{"formula": "tetragonal PbZr2HfO8", "sg": "No. 121", "case": "at 10 GPa", "xc": "DFT-PBEsol", "static dielectric constant κ": 41.1}
{"formula": "SrAl2O4", "sg": "Pnma", "case": "at 2.5 GPa", "xc": "DFT-PBEsol", "static dielectric constant κ": 12.1}
{"formula": "trigonal Mg2SrAsP", "sg": "No. 164", "case": "2 + 2 superlattice", "xc": "DFT-PBEsol", "static dielectric constant κ": 14.7}
{"formula": "trigonal PbLaSbO6", "sg": "No. 149", "xc": "DFT-r2SCAN", "static dielectric constant κ": 15.1}